Computed values

compound; space group; case; method; result
rhombohedral BiSbSeTe₂; #160; ultrathin sheet, layer count 1; LDA; conduction-band effective mass 0.09 m_0
orthorhombic ordered Hf₀.₂Zr₀.₈N; #71; -; LDA; calculated bandgap energy 0.0 eV